We ran HSE on Zn_Al-Mg_Al in 2H-AlN (charge +1, spin 3/2, about C1 symmetry, nucleus: N with 2 Al at 1.87 Å, 1 Zn at 2.00 Å and 1 Mg at 2.04 Å, 3.31 Å from the atom with the most spin) (remark: the ground state is unsure) and found that its principal ¹⁴N hyperfine value (smallest in size) is -3.04 MHz, its principal ¹⁴N hyperfine value (middle in size) is -4.37 MHz, its principal ¹⁴N hyperfine value (largest in size) is 21.3 MHz and its core-polarization part of the isotropic ¹⁴N hyperfine coupling is -8.94 MHz.
We ran HSE06 on r²SCAN geometries on an O atom (bonded to 1 In, 1 Ga and 2 Zn; 3.88 Å from the defect) at an O vacancy (charge +2; the missing O was bonded to 2 Ga and 1 Zn; nearest metals Ga at 1.8 Å, Zn at 1.9 Å, Ga at 2.7 Å, In at 3.1 Å and Zn at 3.1 Å) in non-crystalline In–Ga–Zn oxide with [In]:[Ga]:[Zn] = 1:3:6 (remark: such values missed their lab check; a learned potential made the glass) and found that its quadrupole coupling C_Q of ¹⁷O is 1.53 MHz.
When SiH(CH3)3 on Ru(0001) with 5.9 preadsorbed CH3 per nm² (1.02 nm² of surface per periodic cell) is calculated with rev-vdW-DF2 (remark: this method missed its lab check on clean surfaces; an adsorbed state may be short-lived), the adsorption energy (negative if bound) is -0.51 eV.
When gaseous Nb(NtBu)H3 (name: (tert-butylimido)trihydridoniobium) is calculated with binary-encounter-Bethe (BEB) theory on G0W0 levels//ωB97X-D3(BJ) (remark: not checked against measurements), the peak total electron-impact ionization cross section is 20.4 Å² and the electron energy at the peak of the ionization cross section is 70 eV.
We ran HISS on V_Zn-V_O in B4 ZnO (total spin moment of 1 μB in the +1 charge state and 0 μB in the 0 charge state) (remark: such values missed their lab check) and found that its emission width at 0 K (electron capture at charge +1) is 0.48 eV.
We ran BEEF-vdW on rev-vdW-DF2 geometries on an ordered monolayer of the thiol C11H25NS (R-SH → RS* + ½ H2, R = 11-aminoundecyl) on clean Ta(110) (3.72 molecules per square nanometre, with 2 in the computational cell) (remark: this kind of calculation missed its lab check; such changes were mostly too negative) and found that its change in work function on coating is -2.46 eV.
We ran HSE06 on r²SCAN geometries on an O atom (bonded to 1 In and 2 Ga; 3.03 Å from the defect) at interstitial H (charge -1; as H on metal; nearest metals Ga at 1.6 Å, Ga at 2.7 Å, Zn at 2.7 Å, Zn at 3.0 Å and Zn at 3.3 Å) in non-crystalline In–Ga–Zn oxide with [In]:[Ga]:[Zn] = 1:2:1 (remark: such values missed their lab check; a learned potential made the glass; usually not the lowest form at this charge) and found that its quadrupole coupling C_Q of ¹⁷O is 5.87 MHz.
We ran r²SCAN+rVV10 on Y-substituted AlN in the layered hexagonal phase, kept flat, with Y at 8.33% cation-site occupancy (film constrained in plane to the (0001) net of the wurtzite phase, equibiaxial strain -3%, alloy modeled by one Al44Y4N48 SQS) and found that its effective coordination number of Al is 3.4, its mean bond length of Al is 1.809 Å, its effective coordination number of Y is 4.0, its mean bond length of Y is 2.196 Å, its effective coordination number of N is 3.2 and its mean bond length of N is 1.811 Å.